DFT results

Within r2SCAN+rVV10//rev-vdW-DF2, the reaction CHC* → CH* + C* on Ru(0001) precovered with 5.9 I per nm² (1.02 nm² cell) (remark: the same calculation in rev-vdW-DF2 missed its lab check on clean surfaces' barriers) is found to have an intrinsic activation energy of the surface step, from the adsorbed reactant of 1.18 eV, a transition-state energy relative to the separately adsorbed products of 1.60 eV and a transition-state energy relative to that on the clean surface, both referenced to the gas phase of 1.39 eV.
Within rev-vdW-DF2, *H2O → *OH + *H on Mo(110) predosed with oxygen to 8.0 atoms nm⁻² (cell cross-section 1.12 nm^2) (remark: this method missed its lab check on clean surfaces' barriers; the barrier may be too high, as the path starts above the reactants' lowest state) is found to have an intrinsic activation energy of the surface step, from the adsorbed reactant of 0.76 eV, a transition-state energy relative to the separately adsorbed products of 1.61 eV and a transition-state energy relative to that on the clean surface, both referenced to the gas phase of 0.28 eV.